{"formula": "Ta3NbRu4", "sg": "I4/mmm", "xc": "MACE-MPA-0 (machine-learned potential)", "remark": "doubtful: the cell and its end members may not have kept one structure", "excess enthalpy over a mechanical mixture of P4/mmm TaRu and P4/mmm NbRu [meV atom⁻¹]": -1.537}
{"formula": "tetragonal TaNb₃Ru₄", "sg": "I4/mmm, No. 139", "xc": "PBEsol", "remark": "doubtful: the cell and its end members may not have kept one structure", "excess enthalpy over a mechanical mixture of P4/mmm TaRu and P4/mmm NbRu [meV atom⁻¹]": -0.370}